A (010)-oriented surface of TiSi (titanium monosilicide) in Cmmm (16.5-Å-thick slab) was studied in PW91, where its workfunction equals 3.61 eV.

Within PBE+D3(BJ), Sb incorporated on the Sn sublattice (Sb(Sn)) (site 1 of 2) in Zr2Sn2S7Se in P3m1 (dopant: Sb, 25%) (remark: doubtful) is found to have a net magnetic moment of the simulation cell (spin only) of 0.225 μB and a largest atomic spin magnetic moment of 0.049 μB.

A neutral Te-on-Ge antisite in hexagonal GeSb2Te4 in R-3m (28-atom cell) was studied in DFT-PBE, where its electronic density of states near the Fermi level (within about 0.4 eV) equals 0.485 states/eV per atom.

Within DFT-PBEsol, a neutral Hf antisite on the Ti site (Hf(Ti)) in Hf3Ti2Ga3 in P63/mcm (32-atom supercell) is found to have a mean outward NN displacement Δr around the defect of 0.051 Å and a largest displacement of a host atom of 0.058 Å.

Within HSE06@PBE, a ZrSiC2(10-10) slab in P63mc (8.5-Å-thick slab) is found to have an E_vac − E_VBM of 3.44 eV.

A free-standing 2D crystal of SnGeS2Se2 in Pm (2 ML) was studied in PBE+D3(BJ) (remark: doubtful), where its electron affinity (EA) equals 5.91 eV.

Within SevenNet-0 (machine-learned potential), Pb2Ti2O5S in Amm2 is found to have a G_VRH of 29.37 GPa, a modulus of elasticity (Hill average) of 76.08 GPa, a VRH Poisson's ratio of 0.295, a polycrystalline P-wave velocity of 3.943 km/s, a polycrystalline shear wave velocity of 2.125 km/s and an elastic-constant Debye temperature T_D of 280.9 K.

Within DFT-PBE, a Ni2AuSn(110) slab in Fm-3m (4.3-Å-thick slab) (remark: doubtful: it includes the strain energy of another functional's geometry) is found to have a surface energy σ of 0.86 J/m2.

Within DFT-PBEsol, a (111)-oriented surface of Cs2SnCl6 (cesium tin(IV) chloride) in Fm-3m (17.3-Å-thick slab) is found to have a surface energy σ of 0.08 J/m2.

Within DFT-PBEsol, an In3PAs2(100) slab in I-4m2 (4.3-Å-thick slab) is found to have an electron affinity (EA) of 3.66 eV.

Within PBE+D3(BJ), a free-standing 2D crystal of Hf3ZrSe7Te in Cm (2 ML) (remark: doubtful) is found to have an electronic density of states near the Fermi level (within about 0.2 eV) of 0.091 states/eV per atom.

A thin (001)-oriented layer of W (tungsten) (roughly 14 angstroms thick) was studied in DFT-PBEsol, where its electronic density of states near the Fermi level (within about 0.2 eV) equals 0.733 states/eV per atom.